compound; symmetry; case; method; remark; result
the gas-phase abstraction Al(CH3)3 + H → Al(CH2)(CH3)2 + H2; -; -; ωB97M-V//ωB97X-D3(BJ); -; "Eckart tunnelling factor κ at 100 °C for the highest TS 4.2; Eckart tunnelling factor κ at 200 °C for the highest TS 2.4; Eckart tunnelling factor κ at 300 °C for the highest TS 1.8; Eckart tunnelling factor κ at 400 °C for the highest TS 1.5"
amorphous AlOF; -; ligand transfer F* + SiHCl(CH3)2 → Cl* + SiHF(CH3)2, which hands Cl to a top Al atom (originally bonded to 4 F and 2 O), 1.39 nm² cell; transition-state theory on rev-vdW-DF2//r2SCAN+rVV10; "r2SCAN+rVV10 missed its lab check on barriers; one site of one small amorphous model; the starting site has a lower form"; "log10(rate/s⁻¹) per free site, from the gas at 1 Torr and 150 °C -5.8; log10(rate/s⁻¹) per free site, from the gas at 1 Torr and 250 °C -4.6; log10(rate/s⁻¹) per free site, from the gas at 1 Torr and 350 °C -3.7; common logarithm of the elementary-step rate constant in s⁻¹ at 150 °C, referenced to the adsorbed state -1.3; common logarithm of the elementary-step rate constant in s⁻¹ at 250 °C, referenced to the adsorbed state 1.3; common logarithm of the elementary-step rate constant in s⁻¹ at 350 °C, referenced to the adsorbed state 3.1"
Ni(NO)(ads) on NiSi(111) with Ni/Si termination; -; -; optB88-vdW//rev-vdW-DF2; "the same calculation in rev-vdW-DF2 missed its lab check; some starts fell apart, so it may be short-lived"; formation energy (reference phases: Ni(s), NH3(g), H2O(g), H2(g)) 1.56 eV
InGaZnO4 (amorphous, quench rate = 3 K/ps); -; "O atom (bonded to 2 In and 1 Zn; 2.95 Å from the defect) at an O vacancy holding two H (charge 0; as two H on metals; the missing O was bonded to 1 In, 1 Ga and 2 Zn; nearest metals Ga at 1.9 Å, Zn at 2.2 Å, In at 2.4 Å, Zn at 2.5 Å and Ga at 3.5 Å)"; r²SCAN; "such values missed their lab check; a learned potential made the glass"; "oxygen-17 quadrupolar coupling C_Q 5.62 MHz; electric field gradient asymmetry parameter 0.51"
α-quartz silicon dioxide; P3221, trigonal; arsenic–oxygen defect pair (As_Si–O_i), charge 0, spin 1/2, about C1 symmetry, nucleus: Si with 4 O at 1.61 to 1.62 Å, 2.98 Å from the atom with the most spin; DD-PBE0 on HSE06 geometries; -; N↑ − N↓ in the atom's Voronoi cell -0.003 electrons
Hacac(ads) on Mo(111); -; Hacac: acetylacetone (enol); rev-vdW-DF2; -; "ΔZPE of adsorption -0.07 eV; net adsorbate charge (Bader partitioning of the electron density) -1.33 e; ΔΦ (after minus before adsorption) at one adsorbate per 1.2 nm² -0.32 eV; wavenumber of the stiffest harmonic adsorbate mode 3003 cm^-1"
dissociative electron ionisation of an isolated CF3CN molecule giving neutral CF3C, N⁺ and 2 outgoing electrons; -; parent molecule: trifluoroacetonitrile; B2GP-PLYP-D3(BJ)//ωB97X-D3(BJ); this method's mean absolute error is over its lab check's limit; 0 K thermochemical threshold energy 23.74 eV
gas-phase reaction Ta(CF3)F4 → TaF4 + CF3; -; -; r2SCAN-D4//PBE0-D3(BJ); -; BDE_298 248.6 kJ/mol
C2H4 adsorbed on the mixed aluminum/nickel-terminated (110) face of NiAl already covered with 6.4 Al(CH3) species per square nanometer; -; 0.94 nm² cell; optB88-vdW//rev-vdW-DF2; the same calculation in rev-vdW-DF2 missed its lab check on clean surfaces; adsorption energy ΔE_ads (exothermic negative) -0.21 eV
Cu (copper); Fm-3m, cubic; Cu-site Se at the energy barrier top for 1/2[1-10] shear on (110); r²SCAN; -; "Bader charge on Se at the site closest to the fault plane -0.54 e; nearest-neighbor distance of Se on the site nearest the fault plane 2.393 Å; Bader charge of Se far from the fault -0.53 e; nearest-neighbor distance of Se far from the fault 2.589 Å; relaxation volume at a bulk-like site far from the fault plane 7.5 Å3"
amorphous In-Ga-Zn oxide (In:Ga:Zn = 2:1:1); -; Zn atom (bonded to 5 O at 1.96 to 2.48 Å), defect-free, quenched sample 1; r²SCAN; "such values missed their lab check; a learned potential made the glass"; "⁶⁷Zn C_Q -10.7 MHz; electric field gradient asymmetry parameter 0.76"
corundum (aluminium oxide); -; vacancy-assisted diffusion of substitutional chlorine on oxygen sites, path: the lowest for long-range travel, charge +3; r²SCAN; "the pair may not be bound; not checked against measurements"; migration energy ΔEm 2.21 eV
*Al(CH3)2BrCl → *Al(CH3)2Br + *Cl on the Al/Sc-terminated Al3Sc(111) facet; -; -; rev-vdW-DF2; this method puts whole depositions too far uphill; surface reaction energy ΔE, each adsorbate in its own cell -0.33 eV
a Ge dangling bond (backed by three Si) near the interface of SiO2 on relaxed Si0.75Ge0.25(001); -; 0.6 Å into the Si0.75Ge0.25 from interface 2, Fermi level at the VBM of Si0.75Ge0.25, against H2 molecules; HSE06; "one site in one model; not checked against measurements"; "formation energy of the defect in charge state +1 relative to the same site passivated by hydrogen 1.11 eV; formation energy of the defect in charge state 0 relative to the same site passivated by hydrogen 0.88 eV; formation energy of the defect in charge state -1 relative to the same site passivated by hydrogen 1.58 eV"
Ru(dmbd)(CO)3 adsorbed on Ru/Si-terminated CsCl-type RuSi(110) precovered with 1.2 dmbd per nm²; -; 1.7 nm² cell, dmbd: 2,3-dimethylbutadiene; RPBE//rev-vdW-DF2; the same calculation in rev-vdW-DF2 missed its lab check on clean surfaces; "adsorption energy ΔE_ads (exothermic negative) 0.34 eV; ΔE_ads relative to the clean surface (positive = weaker adsorption) -0.21 eV"
freestanding (100)-oriented ZrO2 thin film 6 cation layers thick, cut from the ferroelectric orthorhombic Pca2_1 phase; -; polar axis c, with 1 HF taken up on each face per 26 Å² cell; HSE06 on r2SCAN+rVV10 geometries; "this method missed its lab check; sensitive to the arrangement of H; the k-mesh can miss a band edge"; IE from the bulk valence band edge (two-face mean) 8.77 eV